Simulation summary

At the DFT (r2SCAN) level, rhombohedral HfTiN<sub>2</sub> (space group R-3m) shows a mass density of 9.95 g/cc, an energy above the convex hull of competing phases of 41 meV atom⁻¹, a cohesive energy of 7.05 eV per atom and a total DOS at the Fermi energy of 0.39 per eV per atom.

According to hybrid DFT (HSE06), TlCu3Se2 (space group C2/m) has a theoretical VBM–CBM gap of 0.75 eV.

According to PBE-D3(BJ), zeolitic BPO<sub>4</sub> (framework code ATS, P = 8 bar, T = 400 K) has an energy relative to the quartz analog of 2.84 kJ/mol per T.

According to VASP (PBEsol with hybrid band edges), Cu2O, doped with 10^15 cm⁻³ Na, grown at 780 °C with anion share 0.95 has a log10 of the compensating charge density in e/cm³ of 18.91.

At the DFT (r2SCAN) level, cubic DyGa<sub>3</sub> (space group Pm-3m) shows a mass density of 8.15 g/cc, an energy above the convex hull of competing phases of 34 meV atom⁻¹ and a total DOS at the Fermi energy of 0.40 per eV per atom.

According to DFT (r2SCAN), the H<sub>i</sub> defect in tetragonal Ni<sub>3</sub>Ga<sub>4</sub> (space group P4/mmm) has a binding energy E<sub>b</sub> of one inserted H atom of -0.45 eV, a ΔV<sub>rel</sub>(H_i) of 2.5 Å^3 and a H-induced change in net cell magnetic moment (one atom added) of 0.00 μ_B.

According to DFT (LDA), hexagonal NdPt<sub>2</sub>Sn (space group P6<sub>3</sub>/mmc) has a mass density of 13.40 g/cc and a total DOS at the Fermi energy of 0.49 per eV per atom.

According to r2SCAN+D4, tetragonal yttrium oxybromide (YOBr) (space group P4/nmm) has a formation energy from the elements of -3.26 eV per atom.